Calculated properties

Task: estimate the DFT (r2SCAN) result for Ta7NbAu4 (I4mm).
Answer: atomic volume 17.7 Å^3/atom

Task: estimate the DFT (r2SCAN) result for the cesium scandium sulfide CsScS2 (P63/mmc, hexagonal) (at the lattice parameters of CsTmS2).
Answer: second-order elastic constant C33 77.54 GPa, second-order elastic constant C44 20.84 GPa, Hill-averaged Poisson ratio 0.214, longitudinal sound speed in the polycrystalline material 4.291 km s⁻¹, S-wave velocity of the polycrystalline material 2.588 km s⁻¹ and elastic-constant Debye temperature TD 279.0 K

Q: What does MS-PBEl give for Ta4AuC2Bi (P-6m2, hexagonal)?
A: The calculated energy band gap is 0.00 eV.

Q: What does DFT (r2SCAN) give for Hf2Mn intermetallic (I4/mmm, tetragonal) (at the lattice parameters of Ta2Mn)?
A: The D(E) averaged from about 0.2 eV below to about 0.2 eV above EF is 0.988 states/eV per atom, the Fermi velocity averaged over the Fermi surface is 3.352 10⁵ m/s, the arithmetic mean of the Voigt and Reuss shear moduli is 71.71 GPa, the Young's modulus E in the Hill approximation is 192.6 GPa, the second-order elastic constant C11 is 362.7 GPa and the second-order elastic constant C12 is 117.0 GPa.

Q: What does DFT (PBEsol) give for LiTaS3 (Pnma) (+3% biaxial strain in the (010) plane, other dimensions held)?
A: The electron effective mass m* is 0.72 m_e.

Task: estimate the DFT (r2SCAN) result for Y6FeO12 (R-3) (remark: doubtful: two programs disagree under PBEsol).
Answer: maximum local spin moment 2.736 μ_B

Q: What does BLYP give for Ca4SbSe2Cl (I4/mmm, tetragonal)?
A: The atomic volume is 29.3 Å^3/atom.

Task: estimate the MACE-MPA-0 (machine-learned potential) result for Mo2Mn intermetallic (I4/mmm, tetragonal) (remark: not the ground state).
Answer: enthalpy of formation 0.12 eV atom⁻¹